Calculated properties

- Al9Mn8Ge7 in P4mm, double counting: fixed, bands: r2scan, kelvin: 600: r²SCAN+DMFT at 600 K with a fixed double counting magnetic-ion character at the poorer band edge in DMFT, set to 0 if gapless or if a wide band determines the gap 0.00 %
- PdMn2 in Fd-3m: r²SCAN max. atomic moment 3.57 Bohr magnetons, saturation magnetic polarisation Js 0.00 T, absolute value of the spin polarization at EF 0.00 %, energy gain of the FM state over the most stable alternative spin configuration -214 meV per magnetic atom
- TaCsSeS2 in Cmc2_1, (100) slab: r²SCAN+rVV10 surface formation energy 0.31 J/m2
- AcBaGe3 in I-42d, element: Li: r²SCAN average binding energy Eb of Li inserted into the lattice voids 0.02 eV, mean lithium intercalation potential 0.02 V, volumetric swelling on lithium uptake 5.8 %, inserted Li per f.u. 1